formula & symmetry & method & G-modulus [GPa] & elastic modulus (E) [GPa] \\
\hline
InP2Rh2 & No. 139 & r²SCAN+rVV10 & 21 & 57 \\
CrCuO4 & No. 14 & r²SCAN+rVV10 & 35 & 90 \\
FO2Sb & No. 15 & r²SCAN+rVV10 & 73 & 166 \\
Ca2PtSi3 & No. 191 & DFT (r2SCAN) & 55 & 134 \\
BePt2 & No. 164 & r²SCAN+rVV10 & 81 & 218 \\
RbSb & No. 19 & r²SCAN+rVV10 & 6 & 16 \\
BaO2Sr & No. 123 & DFT (r2SCAN) & 46 & 116 \\
Ba4Cd4Ge19 & No. 217 & DFT (r2SCAN) & 33 & 83 \\
Fe3MnO8Zn2 & No. 12 & r²SCAN+U & 71 & 188 \\
γ-N5P3 & - & r²SCAN+rVV10 & 134 & 310 \\
B4C7Re2W7 & No. 156 & DFT (r2SCAN) & 297 & 710 \\
Cd18N19Zr36 & No. 38 & DFT (r2SCAN) & 81 & 203 \\